Calculated properties

PBEsol on r2SCAN geometries run on metal-insulator-metal stack (monoclinic HfO2(010), Mo(110) electrodes, O excess of 5.6 atoms/nm²), H on O's site (1.8 Å into the monoclinic HfO2(010) from the electrode's outer plane; nearest its centre are H at 0.0 Å, Mo at 1.8 Å and Hf at 2.1 Å) in a stack (remark: atoms' shifts narrowly missed their lab check; one small model of the interface) finished: defect-induced O 1s BE shift in the initial-state approximation (one atom, 3.5 Å from the defect center) = 0.06 eV, defect-induced Mo 3d BE shift in the initial-state approximation (one atom, 3.6 Å from the defect center) = 0.01 eV, defect-induced O 1s BE shift in the initial-state approximation (one atom, 3.6 Å from the defect center) = 0.03 eV
PBEsol on HSE06 geometries run on (100)-oriented orthorhombic Hf0.5Zr0.5O2 on amorphous SiO2, O vacancy with added Cl (charge +1; 0.1 Å into the amorphous SiO2 from the interface; nearest its centre are Cl at 0.0 Å, Hf at 2.5 Å and Zr at 2.5 Å) in a stack (remark: atoms' shifts narrowly missed their lab check; one small model of the interface; the alloy is an ordered stand-in) finished: defect-induced O 1s BE shift in the initial-state approximation (one atom, 3.6 Å from the defect center) = 0.47 eV, initial-state O 1s BE shift due to the defect for the atom with the lower of 2 distinct values 3.7 Å from its center = 0.15 eV, defect-induced O 1s BE shift without final-state effects (one atom 3.7 Å from the defect center, higher signed value of the 2 site types there) = 0.22 eV